Calculated properties

MACE-MPA-0 (machine-learned potential) gives Sn3PbTe4 (space group Pm-3m) an atomic volume of 33.4 Å^3/atom.
PBEsol+SOC predicts that Al$_2$CuPd$_6$ (space group Fmmm) has a DOS near E$_F$ (about ±0.2 eV) of 0.349 states/eV per atom.
PBEsol predicts that ordered CsCaAs$_{0.25}$P$_{0.25}$Sb$_{0.5}$ (space group C2) has a relative energy E$_{rel}$ (reference: I4mm ordering) of -3.899 meV atom⁻¹.
LAK predicts that GeTa (space group F$\bar{4}$3m) has a formation energy of 1.01 eV per atom.
N12 predicts that Ta$_{11}$W (space group Cmmm) has an atomic volume of 17.5 Å^3/atom.
PBEsol gives Ba2NiLi3Si2 (space group P3m1) a B$_0$ of 39 GPa.
MACE-MPA-0 (machine-learned potential) gives ordered Cd$_{0.2}$Hg$_{0.8}$Se$_{0.2}$Te$_{0.8}$ (space group Imm2) an atomic volume of 35.7 Å^3/atom.
r2SCAN gives Nb5CoZn4 (space group P4/mmm) a second-order elastic constant C$_{13}$ of 121.0 GPa, a second-order elastic constant C$_{33}$ of 213.5 GPa, a second-order elastic constant C$_{44}$ of 114.2 GPa, a highest spin moment of any atom of 1.483 μ_B, a polycrystalline Poisson's ratio ν (Hill average) of 0.302 and a v$_L$ (polycrystal) of 5.398 km s⁻¹.